Computed values

PET-MAD-S 1.6 (machine-learned potential) predicts that CaNaP in F-43m has a bulk modulus of 40 GPa.

MACE-MPA-0 (machine-learned potential) predicts that InLuC3N6 in R3 has a bulk modulus of 92 GPa.

PBEsol gives Zn4HgCdO6 in P3m1 a bulk modulus of 122 GPa.

SevenNet-l3i5 (machine-learned potential) predicts that BaPbHf2O6 in Fm-3m has a bulk modulus of 160 GPa.